First-principles data

B1 magnesium oxide
functional: rSCAN
remark: doubtful: it includes the strain energy of another functional's geometry
formation enthalpy: -3.1 eV per atom
lab value: formation enthalpy -143.9 kcal/mol (rock salt)

Nb2GeS (space group Imm2)
functional: revTPSS
remark: doubtful: it includes the strain energy of another functional's geometry
formation enthalpy: -0.8 eV per atom